Task: estimate the DFT (r2SCAN) result for MoAlSi (P3112).
Answer: bulk elastic modulus 190 GPa

Q: What does r2SCAN+rVV10 give for Bi4La4O3S8F (#121)?
A: The ρ_calc is 6.41 g/cm3, the formation energy ΔEcp relative to the most competing phases is 3 meV atom⁻¹, the cohesive energy Ec is 5.10 eV/atom and the density of states at the Fermi energy is 0.19 per eV per atom.

Q: What does DFT (PBE) give for Ta2Nb3Si2B (Ima2)?
A: The average volume per atom is 15 Å^3/atom.

Q: What does r2SCAN+U give for CoCr2O8 (P-1)?
A: The heat of formation is -1.3 eV/atom.

Task: estimate the DFT (r2SCAN) result for AuKF4 (#140) (no spin).
Answer: heat of formation -2.0 eV/atom

Q: What does r2SCAN+U+rVV10 give for NaMn2O4H (#2)?
A: The average volume per atom is 10 Å^3/atom.

Task: estimate the DFT (r2SCAN) result for Rh2BiSb (P21/m).
Answer: average volume per atom 20 Å^3/atom

Q: What does hybrid DFT (HSE06) give for LuLa2Cl9 (#173)?
A: The net spin moment is 0.0 μB per atom.